[r²SCAN+rVV10] free-standing (100) slab of monoclinic (P21/c) Hf0.5Zr0.5O2 with 6 cation layers, Hf and Zr in alternate planes, with 1 × (O replaced by 2 F) on each face per 27 Å² cell (remark: not checked against measurements): interlayer separation Δz between cation planes 1 and 2 (plane 1 on the higher-vacuum-level side) = 2.283 Å, interlayer separation Δz between cation planes 2 and 3 (plane 1 on the higher-vacuum-level side) = 2.797 Å, interlayer separation Δz between cation planes 3 and 4 (plane 1 on the higher-vacuum-level side) = 2.251 Å, interlayer separation Δz between cation planes 4 and 5 (plane 1 on the higher-vacuum-level side) = 2.794 Å, interlayer separation Δz between cation planes 5 and 6 (plane 1 on the higher-vacuum-level side) = 2.274 Å